Calculated properties

According to DFT (r2SCAN), LaTaO4 (P2/c) (+0.5% uniaxial strain along [001]) has a maximum distance from Ta to its first-shell neighbors of 2.220 Å and an average lateral strain of -0.172 %.

At the rev-vdW-DF2 level, CrTaTe4 (P2/m) (-2% uniaxial strain along [010]) shows a maximum distance from Ta to its first-shell neighbors of 2.794 Å and an average lateral strain of 0.848 %.

According to DFT (PBEsol), ZrTa2C3 (zirconium tantalum carbide) (C2/m) (+2.25% biaxial strain in the (001) plane) has a maximum distance from Ta to its first-shell neighbors of 2.288 Å and an out-of-plane strain normal to (001) of -1.528 %.

At the DFT (PBEsol) level, ordered TiV2Ta0.5Nb0.5Si4 (Amm2) (-2.4% uniaxial strain along [100]) shows a maximum distance from Ta to its first-shell neighbors of 3.152 Å and an average lateral strain of 1.113 %.

At the DFT (PBE) level, ordered Ta0.75Nb0.25C (Pmmm) (+0.75% uniaxial strain along [001]) shows a maximum distance from Ta to its first-shell neighbors of 2.254 Å and an average lateral strain of -0.183 %.

At the DFT (r2SCAN) level, Ta2W3N5 (tantalum tungsten nitride) (Cm) (-1.5% biaxial strain in the (010) plane) shows a maximum distance from Ta to its first-shell neighbors of 2.201 Å and an out-of-plane strain normal to (010) of 1.046 %.

At the DFT (PBEsol) level, ordered Ta0.25Nb0.75As0.25P0.75 (Cm) (+3% biaxial strain in the (001) plane) shows a maximum distance from Ta to its first-shell neighbors of 2.623 Å and an out-of-plane strain normal to (001) of -2.328 %.

At the DFT (PBEsol) level, ordered Ta0.5Nb0.5N (Pmm2) (+3% biaxial strain in the (001) plane) shows a maximum distance from Ta to its first-shell neighbors of 2.263 Å and an out-of-plane strain normal to (001) of -1.561 %.

At the PBE+D3(BJ) level, PdTaNbS6 (palladium tantalum niobium sulfide) (Cm) (+1.5% uniaxial strain along [010]) shows a maximum distance from Ta to its first-shell neighbors of 2.584 Å and an average lateral strain of -0.302 %.

According to PBE+D3(BJ), TaWMo2Se8 (tantalum tungsten molybdenum selenide) (Pmm2) (+1% biaxial strain in the (010) plane) has a maximum distance from Ta to its first-shell neighbors of 2.575 Å and an out-of-plane strain normal to (010) of -0.353 %.

According to DFT (r2SCAN), HfTa2NbO8 (hafnium tantalum niobium oxide) (Imm2) (-1% uniaxial strain along [010]) has a maximum distance from Ta to its first-shell neighbors of 2.092 Å and an average lateral strain of 0.238 %.

According to DFT (PBEsol), TaNbO5 (tantalum niobium oxide) (P2/m) (-0.5% biaxial strain in the (100) plane) has a maximum distance from Ta to its first-shell neighbors of 2.053 Å and an out-of-plane strain normal to (100) of -0.040 %.

At the DFT (r2SCAN) level, ordered HfTa0.5Nb0.5C2 (C2/m) (-1.5% biaxial strain in the (001) plane) shows a maximum distance from Ta to its first-shell neighbors of 2.251 Å and an out-of-plane strain normal to (001) of 0.741 %.

According to DFT (r2SCAN), ordered LaTa0.5Nb0.5O4 (C2) (-1.5% biaxial strain in the (100) plane) has a maximum distance from Ta to its first-shell neighbors of 1.943 Å and an out-of-plane strain normal to (100) of 1.263 %.

At the DFT (PBE) level, TaVO5 (C2/m) (-1% biaxial strain in the (001) plane) shows a maximum distance from Ta to its first-shell neighbors of 2.176 Å and an out-of-plane strain normal to (001) of 1.463 %.

At the DFT (PBE) level, ordered Ta1.5Nb1.5Si2 (Amm2) (+0.8% biaxial strain in the (001) plane) shows a maximum distance from Ta to its first-shell neighbors of 2.707 Å and an out-of-plane strain normal to (001) of -0.578 %.

At the DFT (PBE) level, the Ta-W compound TaW (Cmmm) (-1.5% uniaxial strain along [001]) shows a maximum distance from Ta to its first-shell neighbors of 2.835 Å and an average lateral strain of 0.585 %.

According to DFT (PBEsol), LaYTa2O8 (lanthanum yttrium tantalum oxide) (P2) (-1% biaxial strain in the (010) plane) has a maximum distance from Ta to its first-shell neighbors of 2.197 Å and an out-of-plane strain normal to (010) of 1.041 %.

At the DFT (r2SCAN) level, Ta3V3B8 (Cm) (-1.2% biaxial strain in the (001) plane) shows a maximum distance from Ta to its first-shell neighbors of 2.443 Å and an out-of-plane strain normal to (001) of 0.774 %.

According to DFT (PBE), the Ta-Ru-Rh-Co compound TaRuRhCo (Pmmm) (at 5 GPa) has a maximum distance from Ta to its first-shell neighbors of 2.697 Å and a volumetric change of -1.822 %.

According to DFT (PBEsol), TiTaNbN3 (titanium tantalum niobium nitride) (Pmm2) (+1% uniaxial strain along [001]) has a maximum distance from Ta to its first-shell neighbors of 2.197 Å and an average lateral strain of -0.215 %.

According to DFT (PBE), TaMoN2 (tantalum molybdenum nitride) (C2/m) (-1.6% uniaxial strain along [010]) has a maximum distance from Ta to its first-shell neighbors of 2.246 Å and an average lateral strain of 0.422 %.

At the DFT (PBEsol) level, Y3TaO7 (yttrium tantalum oxide) (C2221) shows a maximum distance from Ta to its first-shell neighbors of 2.022 Å.

At the DFT (PBEsol) level, Ta2O5 (Pmm2) (+1% biaxial strain in the (001) plane) shows a maximum distance from Ta to its first-shell neighbors of 2.385 Å and an out-of-plane strain normal to (001) of -0.608 %.

According to DFT (PBEsol), TaZn2 (Cmmm) has a maximum distance from Ta to its first-shell neighbors of 2.831 Å.

According to DFT (PBE), TaSiCSn (Pmm2) (at 10 GPa) has a maximum distance from Ta to its first-shell neighbors of 2.975 Å and a volumetric change of -7.033 %.

According to DFT (PBE), TaVO4 (tantalum vanadium oxide) (Cmmm) (+1.6% biaxial strain in the (001) plane) has a maximum distance from Ta to its first-shell neighbors of 2.019 Å and an out-of-plane strain normal to (001) of -0.982 %.

At the DFT (PBE) level, M'-yttrium tantalate (-2.4% biaxial strain in the (001) plane) shows a maximum distance from Ta to its first-shell neighbors of 2.244 Å and an out-of-plane strain normal to (001) of 1.662 %.

At the DFT (PBE) level, the Hf-Ta compound HfTa (Cmmm) shows a maximum distance from Ta to its first-shell neighbors of 2.969 Å.

At the DFT (r2SCAN) level, Sn2TiTaO6 (tin titanium tantalum oxide) (Pmm2) (remark: doubtful) shows a maximum distance from Ta to its first-shell neighbors of 2.269 Å.

At the DFT (PBEsol) level, Ta2CrC3 (tantalum chromium carbide) (Immm) (+2% biaxial strain in the (001) plane) shows a maximum distance from Ta to its first-shell neighbors of 2.230 Å and an out-of-plane strain normal to (001) of -1.409 %.

At the DFT (r2SCAN) level, TaIrO4 (P21/c) (at 20 GPa) shows a maximum distance from Ta to its first-shell neighbors of 1.996 Å and a volumetric change of -5.654 %.